DFT results

crystal & case & theory & remark & result \\
\hline
an O vacancy near the interface of HfO2 on Si(001) & 3.8 Å into the amorphous HfO2 from interface 1, the upper (001) face of Si against HfO2, at a site bonded to 4 Hf & HSE & one site in one model; one charge is only metastable; not converged with the cell's size; a lower structure may be missing; this method missed its lab check & ε(+2/0) − E_VBM, a-HfO₂ 4.22 eV; E_CBM(a-HfO₂) − ε(+2/0) 1.34 eV \\
an O vacancy near the interface of amorphous HfO2 on monolayer WS2 & 6.1 Å into the amorphous HfO2 from interface 1, at a site bonded to 3 Hf & HSE06+D3(BJ) & one site in one model; one charge is only metastable; includes a wider rearrangement of the stack; not converged with the cell's size; a lower structure may be missing; this method missed its lab check & ε(+2/0) − E_VBM, a-HfO₂ 4.07 eV; E_CBM(a-HfO₂) − ε(+2/0) 1.49 eV \\
H_i point defect near the interface of a-HfO₂ on a-Al₂O₃ & 2.3 Å inside a-HfO₂ from interface 2, coordinated by 1 O (q = +1) or 2 Hf (q = -1) & TASK & one site in one model; its depth differs with its charge; the same calculation in HSE06 missed its lab check & ε(+1/-1) − E_VBM, a-HfO₂ 3.17 eV \\
interstitial O near the interface of amorphous HfO2 on amorphous SiO2 & 0.7 Å into the amorphous SiO2 from interface 2, bonded to 1 Hf + 1 Si at charge 0, bonded to 2 Hf + 1 Si at charge -2 & HSE & one site in one model; a metastable level; its depth differs with its charge; this method missed its lab check & ε(-1/-2) − E_VBM, a-HfO₂ 1.63 eV; E_CBM(a-HfO₂) − ε(-1/-2) 3.92 eV; ε(-1/-2) − E_VBM, a-SiO₂ 2.11 eV; E_CBM(a-SiO₂) − ε(-1/-2) 5.37 eV \\
interstitial H near the interface of HfO2 on In-terminated InP(001) & 1.5 Å into the InP from interface 2, the lower cation-terminated (001) face of InP against HfO2, bonded to 1 P at charge +1, bonded to 1 P at charge -1 & HSE & one site in one model; one charge is only metastable; a charge may be bound only by the small cell; this method missed its lab check & ε(0/-1) − E_VBM, a-HfO₂ 3.10 eV; E_CBM(a-HfO₂) − ε(0/-1) 2.45 eV \\
H_i point defect near the interface of a-HfO₂ on a-InGaZn₄O₇ & 4.7 Å inside a-HfO₂ from interface 1, coordinated by 1 O (q = +1) or 3 Hf (q = -1) & HSE & one site in one model; one charge is only metastable; this method missed its lab check & ε(+1/-1) − E_VBM, a-HfO₂ 3.82 eV; E_CBM(a-HfO₂) − ε(+1/-1) 1.73 eV \\
an O vacancy near the interface of amorphous HfO2 on amorphous InGa3Zn2O8 & 1.0 Å into the amorphous HfO2 from interface 1, at a site bonded to 3 Hf & HSE & one site in one model; one charge is only metastable; includes a wider rearrangement of the stack; a lower structure may be missing; this method missed its lab check & ε(+2/0) − E_VBM, a-HfO₂ 4.01 eV; E_CBM(a-HfO₂) − ε(+2/0) 1.54 eV \\